First-principles data

Within BLYP+D3, C4H5N3O2 (No. 1) (at 8 gigapascals) is found to have an orientationally averaged effective hole mass (harmonic average) of 1.468 m_e.

Within DFT-PBEsol, MgO2Zn (No. 12) (at 8 gigapascals) is found to have an orientationally averaged effective hole mass (harmonic average) of 1.019 m_e.